First-principles data

Crystal, Symmetry, Functional, Remark, Result
rhombohedral Mg₂MnPuO₆, R3, r2SCAN+U, -, Mn magnetic moment 2.88 μ_B; Pu magnetic moment 3.45 μ_B
MnVSb2O8, Cmmm, r2SCAN+U, -, manganese electric field gradient (Vzz) -8.90 ×10²¹ V/m²; quadrupole asymmetry parameter for manganese 0.38; Mn quadrupolar coupling constant CQ (absolute value) 71.0 MHz; position of the highest-frequency peak in the manganese NQR spectrum 20.7 MHz; vanadium electric field gradient (Vzz) -11.3 ×10²¹ V/m²; quadrupole asymmetry parameter for vanadium 0.47
monoclinic ordered AgTe₁.₅S₀.₅, Cc, r2SCAN+rVV10, -, Pugh's ratio B/G 1.52; longitudinal sound velocity vL 2.50 km s⁻¹; shear sound velocity 1.48 km s⁻¹; average sound velocity 1.64 km s⁻¹; T_Debye 165 K; amorphous limit of the lattice thermal conductivity 0.35 W m⁻¹ K⁻¹
tetragonal FeRh₄Ir₄, I4/mmm, r2SCAN meta-GGA, -, optical reflectivity R at 450 nm 75 %; optical reflectivity R at 550 nm 77 %; optical reflectivity R at 633 nm 78 %; optical reflectivity R at 650 nm 78 %
tetragonal MnRh₄In₃, P4/mmm, r2SCAN meta-GGA, "metallic, and in good metals electrons carry most of the heat", electronic thermal conductivity at 300 K from the Wiedemann–Franz law (PBEsol) 110 W m⁻¹ K⁻¹; Pugh's ratio B/G 2.18; longitudinal sound velocity vL 5.13 km s⁻¹; shear sound velocity 2.73 km s⁻¹; average sound velocity 3.05 km s⁻¹; T_Debye 362 K; amorphous limit of the lattice thermal conductivity 0.93 W m⁻¹ K⁻¹
orthorhombic ordered Hf₀.₅Ti₀.₅Zn₂, Pmmm, r2SCAN meta-GGA, -, DOS at EF with SOC 0.65 per eV per atom; cohesive energy with SOC 3.00 eV per atom
orthorhombic RhPd₁₄Zn, Amm2, r2SCAN meta-GGA, -, density of states at the Fermi energy 1.08 per eV per atom
PtInAl, Pnma, r2SCAN meta-GGA, -, mean Bader atomic volume of platinum 28.7 Å³; mean Bader atomic volume of indium 17.5 Å³; mean Bader atomic volume of aluminum 6.9 Å³